Calculated properties

DFT-PBE gives neutral interstitial copper in HfSSe (P3m1) (27-atom cell) a computed maximum bandgap in the neighbourhood of the Fermi energy of 0.589 eV and a computed electronic gap between occupied and empty levels of 0.000 eV. HSE06@PBE predicts that P substituting for N (next to 4 Ga) in InGa4N5 (I-4) (1 in 15) has a computed maximum bandgap in the neighbourhood of the Fermi energy of 1.917 eV and a computed electronic gap between occupied and empty levels of 1.917 eV. Experimentally, In0.20Ga0.80N (alloy, P63mc) has a band gap of 2.4 eV (film, 298 K, n-type, corrected for Fermi energy using interpolated electron mass, resonant Raman scattering).